Zr5Ga (space group P4/mmm) | r2SCAN meta-GGA | worst-axis ρ_0λ: 21.1 ×10⁻¹⁶ Ω m²
Al₄NiCo₂ (space group No. 166) | r2SCAN meta-GGA | worst-axis ρ_0λ: 47.9 ×10⁻¹⁶ Ω m²
Y2Ir3PtGe4 (space group P-4m2) | r2SCAN meta-GGA | worst-axis ρ_0λ: 65.4 ×10⁻¹⁶ Ω m²
ScMn6Fe6 (space group Immm) | r2SCAN meta-GGA | worst-axis ρ_0λ: 43.3 ×10⁻¹⁶ Ω m²
V₈Ta₃Ti (space group No. 156) | r2SCAN meta-GGA | worst-axis ρ_0λ: 19.6 ×10⁻¹⁶ Ω m²
NiSc₆Si₂ (space group No. 189) | r2SCAN meta-GGA | worst-axis ρ_0λ: 58.9 ×10⁻¹⁶ Ω m² | transport spin polarization P_t: 3 %
In₈CoCe₂ (space group No. 123) | r2SCAN meta-GGA | worst-axis ρ_0λ: 39.2 ×10⁻¹⁶ Ω m²
Al₄NiMn₃ (space group No. 47) | r2SCAN meta-GGA | worst-axis ρ_0λ: 33.3 ×10⁻¹⁶ Ω m²
RhZn₃Cs₂F₁₂ (space group No. 166) | r2SCAN meta-GGA | worst-axis ρ_0λ: 350 ×10⁻¹⁶ Ω m² | transport spin polarization P_t: -21 %
Ag₂PtSc₃ (space group No. 65) | r2SCAN meta-GGA | worst-axis ρ_0λ: 15.2 ×10⁻¹⁶ Ω m²
In₂Ni₉Nb (space group No. 123) | r2SCAN meta-GGA | worst-axis ρ_0λ: 28.9 ×10⁻¹⁶ Ω m² | transport spin polarization P_t: 11 %
Ti7Zn3 (space group C2/m) | r2SCAN meta-GGA | worst-axis ρ_0λ: 49.1 ×10⁻¹⁶ Ω m²
Ag₃CaSr (space group No. 63) | r2SCAN meta-GGA | worst-axis ρ_0λ: 24.1 ×10⁻¹⁶ Ω m²
ScBC (space group No. 194) | r2SCAN meta-GGA | worst-axis ρ_0λ: 19.5 ×10⁻¹⁶ Ω m²
SnGa₂In₆ (space group No. 12) | r2SCAN meta-GGA | worst-axis ρ_0λ: 15.1 ×10⁻¹⁶ Ω m²
Au₆HfY (space group No. 25) | r2SCAN meta-GGA | worst-axis ρ_0λ: 21.0 ×10⁻¹⁶ Ω m²
SrMg9In3 (space group C2/m) | r2SCAN meta-GGA | worst-axis ρ_0λ: 22.3 ×10⁻¹⁶ Ω m²
Rh₄NdB₄ (space group No. 137) | r2SCAN meta-GGA | worst-axis ρ_0λ: 22.8 ×10⁻¹⁶ Ω m²
Cu₃Rh₂Ni₄ (space group No. 12) | r2SCAN meta-GGA | worst-axis ρ_0λ: 11.2 ×10⁻¹⁶ Ω m² | transport spin polarization P_t: 55 %
ZnTa₅ (space group No. 123) | r2SCAN meta-GGA | worst-axis ρ_0λ: 24.3 ×10⁻¹⁶ Ω m²
CoNi6Rh2 (space group C2/m) | r2SCAN meta-GGA | worst-axis ρ_0λ: 11.1 ×10⁻¹⁶ Ω m² | transport spin polarization P_t: 25 %
Al₄ZnPd₃Ca₂ (space group No. 115) | r2SCAN meta-GGA | worst-axis ρ_0λ: 19.1 ×10⁻¹⁶ Ω m²
Sn₈NiY₄ (space group No. 25) | r2SCAN meta-GGA | worst-axis ρ_0λ: 76.5 ×10⁻¹⁶ Ω m²
Ga₂InAuLa (space group No. 44) | r2SCAN meta-GGA | worst-axis ρ_0λ: 29.1 ×10⁻¹⁶ Ω m²
NbTiS₄ (space group No. 12) | r2SCAN+rVV10 | worst-axis ρ_0λ: 124 ×10⁻¹⁶ Ω m²
Zn₂PdMgY₄ (space group No. 166) | r2SCAN meta-GGA | worst-axis ρ_0λ: 21.5 ×10⁻¹⁶ Ω m²
Al₆Ag₅Y₃ (space group No. 71) | r2SCAN meta-GGA | worst-axis ρ_0λ: 37.9 ×10⁻¹⁶ Ω m²
W2Ga2Al7 (space group C2/m) | r2SCAN meta-GGA | worst-axis ρ_0λ: 37.7 ×10⁻¹⁶ Ω m²
AlGaCu₄ (space group No. 12) | r2SCAN meta-GGA | worst-axis ρ_0λ: 11.6 ×10⁻¹⁶ Ω m²
Ir₂CrTi₃ (space group No. 123) | r2SCAN meta-GGA | worst-axis ρ_0λ: 33.7 ×10⁻¹⁶ Ω m² | transport spin polarization P_t: -26 %
Pt₄Sr₂P₃ (space group No. 119) | r2SCAN meta-GGA | worst-axis ρ_0λ: 66.2 ×10⁻¹⁶ Ω m²
InPd₂Mg₂ (space group No. 127) | r2SCAN meta-GGA | worst-axis ρ_0λ: 12.0 ×10⁻¹⁶ Ω m²